Computed values

crystal; space group; method; unscreened plasma frequency [eV]; v_F,rms [×10⁵ m/s]; ρ·λ [×10⁻¹⁶ Ω m²]; minimum plasma energy ħω_p [eV]; highest plasma frequency ω_p in any direction [eV]; best-axis ρλ [×10⁻¹⁶ Ω m²]
FeMn4Ge3; P-31m; r2SCAN; 2.69; 3.16; 26.6; 2.61; 2.84; 23.1